Simulation summary

We ran PET-OMat-S (machine-learned potential) on FeMn3Ni2 in P4/mmm (remark: without LO-TO splitting) and found that its maximum zone-center phonon frequency (no LO-TO splitting) is 265 1/cm.
When BaCo2N2 in I4/mcm is calculated with PET-OMat-S (machine-learned potential), the volume per atom is 16.8 Å3/atom.
We ran r²SCAN on a neutral nitrogen vacancy (V_N) (site 2 of 3) in N5Ti6 in C2/m (33-atom supercell, N-rich conditions) and found that its energy of formation is 3.86 eV.
When a (101)-oriented surface of Ge3Nb4V in I4/mcm (11.2 Å slab) is calculated with r²SCAN, the N(E) within ~0.2 eV of E_F is 0.572 states/eV per atom.
We ran optB88-vdW on Fe substituting for Ir in MoIr3 in P63/mmc (1 in 18) (remark: doubtful: it includes the strain energy of another functional's geometry) and found that its substitution energy is 0.25 eV.
When Hf2S2SnTe6Ti in P2/m is calculated with rev-vdW-DF2, the theoretical energy gap is 0.00 eV.
When CuGa2Ni3Zr2 in P3m1 is calculated with GGA-PBEsol, the N(E) within ~0.4 eV of E_F is 0.593 states/eV per atom.
When AgCKO3 in Pcca is calculated with GGA-PBEsol, the direction-averaged optical dielectric constant is 3.598 and the directionally averaged long-wavelength refractive index is 1.897.
When a (100)-oriented surface of Ru2Si2Zr in I4/mmm (8.1 Å slab) is calculated with GGA-PBEsol, the N(E) within ~0.2 eV of E_F is 0.632 states/eV per atom.
We ran LDA on a (100)-oriented surface of Pt3Ti2Zn in C2/m (4.1 Å slab) and found that its magnetic moment is 0.00 μ_B/atom.
When a (010)-oriented surface of ordered Cd0.4Hg0.2Zn0.4S in Cm (6.0 Å slab) is calculated with r²SCAN, the specific surface energy is 0.46 J/m^2.
When a fluorine atom occupying a boron lattice site (F_B) in AsB2Ir5Mg2 in P4/mbm (1 in every 12 substituted) is calculated with MS-B86bl (remark: doubtful), the substitution energy is 2.26 eV.